Computed values

## TiPt9Cu2 (No. 123), neutral V_{Pt} (site 4 of 4), 48-atom supercell, referenced to the pure elements
MACE-MPA-0 (machine-learned potential) results
formation enthalpy: 1.73 eV

## Li2TeI6, neutral Li-on-Te antisite in a sheet, 63-atom cell, from the pure elements
MACE-MPA-0 (machine-learned potential) results
formation enthalpy: 0.00 eV

## Au2Zn3Sn2 (P63/mmc), neutral Au-on-Zn antisite (11-fold site), 42-atom cell, from the pure elements
r2SCAN results
formation enthalpy: -0.50 eV

## SrCaHgP2 (No. 36), neutral Ca_{Sr}, 30-atom supercell, referenced to the pure elements
HSE06 results
remark: doubtful: it includes the strain energy of another functional's geometry
formation enthalpy: 0.26 eV